DFT results

Formula & Symmetry & Case & Theory & Remark & Result \\
\hline
the gas-phase silylation SiCl4 + Si2H6 → SiH3SiCl3 + SiH3Cl & - & - & transition-state theory with Eckart tunneling on r2SCAN-D4//ωB97X-D3(BJ) & not checked against measurements & log10 of the high-pressure-limit rate constant (cm³ molecule⁻¹ s⁻¹) at 100 °C -49.6; log10 of the high-pressure-limit rate constant (cm³ molecule⁻¹ s⁻¹) at 200 °C -42.1; log10 of the high-pressure-limit rate constant (cm³ molecule⁻¹ s⁻¹) at 300 °C -37.2; log10 of the high-pressure-limit rate constant (cm³ molecule⁻¹ s⁻¹) at 400 °C -33.7 \\
CH2CHC(O)CHCCC/Ir(211) & - & - & r2SCAN+rVV10//rev-vdW-DF2 & the same calculation in rev-vdW-DF2 missed its lab check & formation energy relative to CH4(g), H2O(g) and H2(g) 7.68 eV \\
RuH adsorbed on Ru(0001) & - & - & rev-vdW-DF2 & - & adsorbate net charge from Bader charge analysis -0.15 e; adsorption-induced work function shift Δφ for a surface area of 1.02 nm² per adsorbate -0.37 eV; highest-frequency harmonic mode of the adsorbate 1404 cm-1 \\
polar orthorhombic (Pca21) HfO2 & - & (101) film at 0% biaxial strain, uniform polarization reversal with the polar and spacer layers swapping roles & HSE06 on r2SCAN+rVV10 geometries & - & computed Eg (at the transition state) 6.53 eV \\
hydrogen-covered silicon (110) surface & - & reaction BH3(g) + H* → BH2* + H2(g) (exchange with a surface group; the two bonds swap partners) at a surface Si atom, 1.25 nm² simulation cell & r2SCAN+rVV10 & not checked against measurements; a higher saddle may lie on the way; no saddle was found & energy barrier measured from the adsorbed state 0.87 eV \\
4H-SiC & No. 186 & C_Si-Cl_C complex, 4H polytype, charge +1, Cs symmetry, atom: the defect's C, with 3 C as neighbours & PBEsol at r2SCAN's lattice & - & ωE (stiffest axis, all other atoms clamped) 790 cm-1 \\
densified glassy SiO2 & - & one CH4 molecule, closest guest–host pair H···O at 2.05 Å, in one cell's bottleneck, bounded by a ring of 9 Si plus 9 O and centred 2.17 Å from the nearest atom of the glass without the guest & r2SCAN+rVV10 & not checked against measurements; the glass is a bond-switching model & permeation barrier (highest point on the lowest-barrier path through the glass, relative to the free gas) 2.59 eV; diffusion barrier (highest point on the lowest-barrier path through the glass, relative to the lowest-energy site) 2.47 eV; permeation-barrier zero-point correction ΔE_ZPE 0.20 eV \\
CuCl2(001) surface & - & reaction Cu(HCOO)2* → Cu vacancy + Cu(HCOO)2(g) at a top Cu atom (originally bonded to 4 Cl), in-plane supercell area: 1.67 nm2 & r2SCAN+rVV10 & not checked against measurements; a lower magnetic state may exist; a state may be metastable & energy change on desorption of the etch product 2.63 eV \\